DFT results

WC run on Hf2InN (R-3m), -1% uniaxial strain along [11-20] (remark: doubtful) finished: mean Fermi velocity = 4.630 10⁵ m/s
MS2 run on TaZnGa2 (P4/mmm) (remark: doubtful) finished: mean Fermi velocity = 6.104 10⁵ m/s
DFT-LDA run on HfNb2In (P4/mmm) (remark: doubtful) finished: mean Fermi velocity = 2.916 10⁵ m/s
DFT (PBEsol) run on Si2CGe (C2/m) finished: mean Fermi velocity = 7.333 10⁵ m/s
GW (G0W0 from PBEsol) run on InTe (Pm-3m) finished: mean Fermi velocity = 7.619 10⁵ m/s
BLYP run on L12 Ni3Fe (remark: doubtful) finished: mean Fermi velocity = 3.004 10⁵ m/s
vdW-DF3-opt2 run on PdGe (Cmcm) (remark: doubtful) finished: mean Fermi velocity = 7.544 10⁵ m/s
r2SCAN+D3(BJ) run on B19 WIr (Pmma), +2.4% uniaxial strain along [001] (remark: doubtful) finished: mean Fermi velocity = 5.413 10⁵ m/s
DFT (PBEsol) run on Ga2TeS (P4/mmm) (remark: doubtful) finished: mean Fermi velocity = 9.018 10⁵ m/s
OFR2 run on AsS2 (P-3m1) (remark: doubtful) finished: mean Fermi velocity = 4.622 10⁵ m/s
SCAN run on Ag2CuIn (P3m1) finished: mean Fermi velocity = 11.19 10⁵ m/s
HSE06 hybrid DFT run on CuSi (P63/mmc) finished: mean Fermi velocity = 8.694 10⁵ m/s
WC run on L12 AuCu3 (Pm-3m) (remark: doubtful) finished: mean Fermi velocity = 8.606 10⁵ m/s
OFR2 run on B2 IrAl (Pm-3m), +0.75% uniaxial strain along [001] (remark: doubtful) finished: mean Fermi velocity = 4.082 10⁵ m/s
r2SCAN-L run on triniobium aluminide (P4/mmm), +1.5% shear strain between [110] and [001] (remark: doubtful) finished: mean Fermi velocity = 3.302 10⁵ m/s
HSE06 hybrid DFT run on divanadium carbide (P-3m1) (remark: doubtful) finished: mean Fermi velocity = 3.114 10⁵ m/s
vdW-DF2 run on iodine (I4/mmm) (remark: doubtful) finished: mean Fermi velocity = 10.20 10⁵ m/s
TPSS run on hcp magnesium, +1% biaxial strain in the (0001) plane finished: mean Fermi velocity = 10.13 10⁵ m/s
HSE06 hybrid DFT run on PdTe2 (P-3m1), +0.75% shear strain between [0001] and [1-100] (remark: doubtful) finished: mean Fermi velocity = 6.689 10⁵ m/s
DFT (PBEsol) run on Fe3Ni (Immm), at 8 GPa finished: mean Fermi velocity = 2.455 10⁵ m/s, largest spin moment on one atom = 2.459 μB
MGGAC run on CrCoPt2 (P4/mmm) (remark: doubtful) finished: mean Fermi velocity = 3.113 10⁵ m/s
HSE06 hybrid DFT run on MgInSnSb (P4mm), on the lattice of MgInSnBi finished: mean Fermi velocity = 9.857 10⁵ m/s
HSE12s run on Ti3Sn (Pm-3m), -0.8% biaxial strain in the (001) plane (remark: doubtful) finished: mean Fermi velocity = 2.300 10⁵ m/s
PBEsol+SOC run on ScPt2Ga (P4/mmm) (remark: doubtful) finished: mean Fermi velocity = 6.269 10⁵ m/s
r2SCAN meta-GGA run on sulfur (Pm-3m), at 1.5 GPa (remark: doubtful) finished: mean Fermi velocity = 15.49 10⁵ m/s
WC run on GaMnRh2 (P4/mmm) (remark: doubtful) finished: mean Fermi velocity = 2.903 10⁵ m/s
r2SCAN meta-GGA run on GaAlNBi (P3m1) (remark: doubtful) finished: mean Fermi velocity = 8.811 10⁵ m/s
MN12-SX run on AgCu (P4/mmm), -1% uniaxial strain along [100] (remark: doubtful) finished: mean Fermi velocity = 14.79 10⁵ m/s
TM run on RuPd3 (Pm-3m) (remark: doubtful) finished: mean Fermi velocity = 3.326 10⁵ m/s
PBEsol+SOC run on HfAuCuIn (F-43m), on the lattice of HfPdCuIn (remark: doubtful) finished: mean Fermi velocity = 6.911 10⁵ m/s
AM05 run on MoAu3 (R-3m) finished: mean Fermi velocity = 5.264 10⁵ m/s
r2SCAN-L run on Y2IrZn (P4/mmm) (remark: doubtful) finished: mean Fermi velocity = 5.311 10⁵ m/s